Simulation summary

Ta5O12 (space group C2); DFT-PBE; mean distance from the Ta site to its first shell of neighbours 1.941 Å
Ta3NiSi4 (space group Pm); DFT-PBEsol; mean distance from the Ta site to its first shell of neighbours 2.725 Å